Computed values

Within transition-state theory on HSE06-D3(BJ)//r2SCAN+rVV10 with a ωB97M-V cluster correction, the etch step (*C)3SiH + H2O(g) → (*C)3Si(OH) + H2(g) (H2O replacing H) on 4H-SiC(0001) surface with each topmost Si atom terminated by one H atom (simulation box with 0.98 nm² in-plane area) (remark: r2SCAN+rVV10 missed its lab check on barriers; on the hexagonally stacked one of this polytype's two terraces) is found to have a log10 reaction rate (s⁻¹ per free site, from gas, 1 Torr, 25 °C) of -24.0, a log10 reaction rate (s⁻¹ per free site, from gas, 1 Torr, 250 °C) of -12.8, a log10 reaction rate (s⁻¹ per free site, from gas, 1 Torr, 600 °C) of -6.7 and a log₁₀ of the surface reaction rate constant k (s⁻¹) from the adsorbed state at 25 °C of -18.0.
Within transition-state theory on rev-vdW-DF2//r2SCAN+rVV10, the reaction O-Hf(C5H5)(NMe2)2* + H2 → O-HfH(C5H5)(NMe2)* + HNMe2 (co-reactant's ligand exchange; following O-H* + HfCp(NMe2)3 → O-Hf(C5H5)(NMe2)2* + HNMe2; the grafted Hf is bonded to one O of the surface) on α-cristobalite SiO2(101) with 4.9 single Si-OH groups per nm² (slab model with a 1.63 nm² lateral cell) (remark: r2SCAN+rVV10 missed its lab check on barriers; a lower path may exist) is found to have a base-10 logarithm of the per-site rate (s⁻¹, per free site) of barrier crossing from the gas at 1 Torr and 100 °C of -10.9, a base-10 logarithm of the per-site rate (s⁻¹, per free site) of barrier crossing from the gas at 1 Torr and 200 °C of -7.8, a base-10 logarithm of the per-site rate (s⁻¹, per free site) of barrier crossing from the gas at 1 Torr and 300 °C of -5.7 and a base-10 logarithm of the per-site rate (s⁻¹, per free site) of barrier crossing from the gas at 1 Torr and 400 °C of -4.3.